Compound	Symmetry	Case	Functional	Remark	Result
Ba2Pt5Au5	Pmmm	Ag substituting for Au (6-fold site), 1 in 10	DFT-LDA	doubtful: it includes the strain energy of another functional's geometry	substitution energy 0.22 eV
orthorhombic NiCu11Sn4 intermetallic	Pmm2	neutral Sn-on-Cu antisite defect (site 1 of 6), 32-atom cell, from the pure elements	r²SCAN	doubtful	defect formation energy 1.60 eV
LiH2OCl	Pmma	S substituting for Cl, 1 in 8	GGA-PBEsol	-	net spin moment of the cell 1 μB; largest spin moment on one atom 0.485 μB
hexagonal Hf2CSb	P6_3/mmc	neutral Hf-on-Sb antisite defect, 32-atom cell	r²SCAN	-	mean outward shift of the defect site's first shell of neighbours 0.040 Å; largest shift of a host atom 0.079 Å
rhombohedral cesium hexafluoroaurate	R-3m	(11-20) facet, 4.0 Å film	GGA-PBEsol	-	electron affinity 6.15 eV
trigonal CoNiCu2 intermetallic	P3m1	-	r²SCAN	-	lattice constant a 2.486 Å; lattice constant c 8.277 Å
scheelite-type YVO4	I41/a	Au substituting for V, 1 in 4	DFT-LDA	doubtful: it includes the strain energy of another functional's geometry	substitution energy 12.65 eV
tetragonal AuNaKAsO4	I-4	-	r²SCAN	doubtful: the cell and its end members may not have kept one structure	energy of mixing from KNa2AsO4 and KAu2AsO4 in the I-42m structure 1.116 meV/atom
monoclinic gallium aluminum nitride GaAl2N3	Cc	(010) facet, 14.1 Å film	SevenNet-0 (machine-learned potential)	-	surface energy 1.93 J/m2
hexagonal cesium rubidium sodium arsenide CsRbNaAs	P6_3mc	-	DFT-LDA	doubtful: it includes the strain energy of another functional's geometry	energy of mixing from Rb2NaAs and Cs2NaAs in the P63/mmc structure 1.094 meV/atom
AuCu3-type Tl3U	-	Hf substituting for U, 1 in 8	HSE	-	density of states within about 0.4 eV of the Fermi level 0.405 states/eV per atom; spin polarisation near the Fermi level 6.58 %; net spin moment of the cell 3.259 μB; largest spin moment on one atom 2.800 μB
triclinic titanium tin selenide Ti2Sn3Se10	P-1	-	rVV10	-	lattice constant a 3.778 Å; lattice constant b 9.056 Å; lattice constant c 11.91 Å
hexagonal Zr3RhPd2Al3 intermetallic	P-62m	(10-10) facet, 12.4 Å film	r²SCAN	-	mean distance to the nearest neighbour 2.626 Å; distance between the film's outermost nuclei 10.63 Å; shortest distance between two atoms 2.526 Å
SnGe8C	Cm	-	MACE-MPA-0 (machine-learned potential)	-	bulk modulus 66 GPa
trigonal Fe2Ni7 intermetallic	P-31m	neutral Ni vacancy (next to 6 Fe and 6 Ni), 27-atom cell, Ni-rich	HSE	doubtful: it includes the strain energy of another functional's geometry	defect formation energy 1.36 eV
triclinic TiZrHf2AsS7	P1	far pair	TM	doubtful: it includes the strain energy of another functional's geometry	interaction energy of the pair (negative for attraction) -0.441 eV